We ran harmonic transition-state theory on RPBE//rev-vdW-DF2 on the reaction Ta((CH3)3CN)(N(CH3)2)3* → Ta(CH3C(CH2)(CH3)N)(N(CH3)2)3* + H* on Si-terminated TaSi2(10-12) (remark: the reactant is unbound in this method, so this means little) and found that its base-10 logarithm of the forward reaction rate constant in s⁻¹ at 200 °C is -11.5, its base-10 logarithm of the forward reaction rate constant in s⁻¹ at 300 °C is -7.5 and its base-10 logarithm of the forward reaction rate constant in s⁻¹ at 400 °C is -4.7.

When CO2(ads) → CO(ads) + O(ads) on Ru(10-15) at an O precoverage of 8.9 nm⁻² (surface cell area 1.35 nm²) is calculated with harmonic transition-state theory on optB88-vdW//rev-vdW-DF2 (remark: the same calculation in rev-vdW-DF2 missed its lab check on clean surfaces' barriers; the barrier may be too high, as the path starts above the reactants' lowest state; the layer rearranges into a higher form than its reference, and a lower one may exist; the search may have missed a lower arrangement of the layer), the base-10 logarithm of the forward reaction rate constant in s⁻¹ at 200 °C is 1.1, the base-10 logarithm of the forward reaction rate constant in s⁻¹ at 300 °C is 3.0, the base-10 logarithm of the forward reaction rate constant in s⁻¹ at 400 °C is 4.2 and the log10 of the unblocked reaction probability per gas-surface encounter at 300 °C (no blocking by the layer) is -8.2.

We ran harmonic transition-state theory on rev-vdW-DF2 on the reaction MoH(Cp)* → Mo(Cp)* + H* on Mo/N-terminated β-Mo2N(001) (remark: this method missed its lab check on barriers) and found that its base-10 logarithm of the forward reaction rate constant in s⁻¹ at 200 °C is 7.3, its base-10 logarithm of the forward reaction rate constant in s⁻¹ at 300 °C is 8.5, its base-10 logarithm of the forward reaction rate constant in s⁻¹ at 400 °C is 9.3 and its base-10 logarithm of the per-site reverse rate constant in s⁻¹ at 300 °C and unit coverages is 10.6.

When the elementary step Rh(C2H4)2* + * → Rh(C2H4)* + C2H4* on Rh(111) is calculated with harmonic transition-state theory on r2SCAN+rVV10//rev-vdW-DF2 (remark: the same calculation in rev-vdW-DF2 missed its lab check on barriers; the slab's lower magnetic state isn't used), the base-10 logarithm of the forward reaction rate constant in s⁻¹ at 200 °C is 11.2, the base-10 logarithm of the forward reaction rate constant in s⁻¹ at 300 °C is 11.4, the base-10 logarithm of the forward reaction rate constant in s⁻¹ at 400 °C is 11.5 and the base-10 logarithm of the per-site reverse rate constant in s⁻¹ at 300 °C and unit coverages is 10.3.

When the ligand detachment step on W(110) (W(CH3C(CH2)(CH3)N)((CH3)3CN)* → CH3C(CH2)(CH3)N* + W((CH3)3CN)*) is calculated with harmonic transition-state theory on rev-vdW-DF2 (remark: this method missed its lab check on barriers; a ligand is bound by another atom than usual), the base-10 logarithm of the forward reaction rate constant in s⁻¹ at 200 °C is 5.2, the base-10 logarithm of the forward reaction rate constant in s⁻¹ at 300 °C is 6.9 and the base-10 logarithm of the forward reaction rate constant in s⁻¹ at 400 °C is 8.0.

When H elimination from cyclo[CCH2CCHCHCHCHCH]* to give cyclo[CCCH2CCHCHCHCH]* + H* on the Si-terminated (011) face of PtSi (b < a < c) is calculated with harmonic transition-state theory on r2SCAN+rVV10//rev-vdW-DF2 (remark: the same calculation in rev-vdW-DF2 missed its lab check on barriers), the base-10 logarithm of the forward reaction rate constant in s⁻¹ at 200 °C is 1.0, the base-10 logarithm of the forward reaction rate constant in s⁻¹ at 300 °C is 3.1, the base-10 logarithm of the forward reaction rate constant in s⁻¹ at 400 °C is 4.6 and the base-10 logarithm of the per-site reverse rate constant in s⁻¹ at 300 °C and unit coverages is 5.6.

When breakdown of CCCCC already adsorbed on Al/Ni-terminated NiAl(110) into CCCC* and adsorbed C is calculated with harmonic transition-state theory on rev-vdW-DF2 (remark: this method missed its lab check on barriers), the base-10 logarithm of the forward reaction rate constant in s⁻¹ at 200 °C is -4.0, the base-10 logarithm of the forward reaction rate constant in s⁻¹ at 300 °C is -1.1, the base-10 logarithm of the forward reaction rate constant in s⁻¹ at 400 °C is 1.0 and the base-10 logarithm of the per-site reverse rate constant in s⁻¹ at 300 °C and unit coverages is 3.4.

We ran harmonic transition-state theory on optB88-vdW//rev-vdW-DF2 on the dissociation of adsorbed CH3NH2 into adsorbed CH2NH2 and H on Mo(111) (remark: the same calculation in rev-vdW-DF2 missed its lab check on barriers) and found that its base-10 logarithm of the forward reaction rate constant in s⁻¹ at 200 °C is 5.3, its base-10 logarithm of the forward reaction rate constant in s⁻¹ at 300 °C is 6.6, its base-10 logarithm of the forward reaction rate constant in s⁻¹ at 400 °C is 7.4, its base-10 logarithm of the per-site reverse rate constant in s⁻¹ at 300 °C and unit coverages is 4.1 and its log10 of the reactive sticking coefficient at 300 °C is 0.0.